DFT results

According to r²SCAN, P replacing N (PN) (next to 4 Sc and 2 Y) in AlN8Sc5Y2 (C2/m) (1 out of 16) has a length of lattice vector a of 10.22 Å, a b lattice parameter of 4.661 Å, a c-axis lattice parameter of 9.395 Å, an average bond length at the dopant site (6 nearest neighbors) of 2.483 Å and a per-atom volume change ΔV/V0 of 4.054 %.

At the HSE06 level, the (10-10) surface of Zr6CO2 (P-31m) (14.6 Å film) shows a work function φ of 3.0 eV.

At the HSE06 level, BiPRh2S2 (P2_1) shows a mean atomic volume of 17 A^3/atom.

At the r2SCAN+SOC level, Hg replacing In (HgIn) in InPb3Zr5 (P6_3/mcm) (1 out of 4) shows an average DOS within approximately ±0.4 eV of the Fermi level of 0.665 states/eV per atom.

At the HSE06 level, CuO8P2Sr2(001) (C2/m) (thickness t = 18.8 Å) (remark: not the ground state) shows a mean nearest-neighbour distance of 1.707 Å, a film thickness t from the outermost nuclear positions of 17.17 Å and a minimum atomic pair distance r_min of 1.506 Å.

At the WC level, NiPtTa4(101) (P4/mcc) (thickness t = 7.8 Å) shows an average DOS within approximately ±0.2 eV of the Fermi level of 0.937 states/eV per atom.

According to WC, TlCO2H(001) (Pnna) (thickness t = 5.8 Å) has an IP of 6.3 eV.

According to r2SCAN+SOC, Ir2Mo(001) (I4_1/amd) (thickness t = 5.8 Å) (remark: doubtful: it includes the strain energy of another functional's geometry) has a surface energy per unit area of 3.6 J m-2.